Calculated properties

Formula; Case; Method; Remark; Result
a free-standing (100) film of 4 cation layers cut from polar orthorhombic (Pca21) Hf0.5Zr0.5O2; polar axis c, Hf and Zr in alternate planes, bare; r²SCAN+rVV10; "not checked against measurements; it may have no barrier to the lower form; only metastable"; "effective CN in cation plane 1, counted from the surface toward which the polarization points 4.7; effective CN in cation plane 2, counted from the surface toward which the polarization points 5.7; effective CN in cation plane 3, counted from the surface toward which the polarization points 5.7; effective CN in cation plane 4, counted from the surface toward which the polarization points 4.7"
a free-standing (100) film of 12 cation layers cut from tetragonal (P42/nmc) ZrO2; indexed on a 3.6 × 3.6 × 5.2 Å cell, bare; r²SCAN+rVV10; not checked against measurements; "layer-resolved ECoN averaged over both slab faces, cation layer 1 from the surface 5.6; layer-resolved ECoN averaged over both slab faces, cation layer 2 from the surface 6.6; layer-resolved ECoN averaged over both slab faces, cation layer 3 from the surface 6.1; layer-resolved ECoN averaged over both slab faces, cation layer 4 from the surface 6.6; layer-resolved ECoN averaged over both slab faces, cation layer 5 from the surface 6.3; layer-resolved ECoN averaged over both slab faces, cation layer 6 from the surface 6.6"
unsupported 8-cation-layer HfO2 (-101) slab cleaved from the monoclinic P21/c phase; 35 Å² surface cell with 3 O chemisorbed on each side of the slab in a peroxide configuration; r²SCAN+rVV10; not checked against measurements; "layer-resolved ECoN averaged over both slab faces, cation layer 1 from the surface 7.2; layer-resolved ECoN averaged over both slab faces, cation layer 2 from the surface 7.2; layer-resolved ECoN averaged over both slab faces, cation layer 3 from the surface 6.8; layer-resolved ECoN averaged over both slab faces, cation layer 4 from the surface 6.75"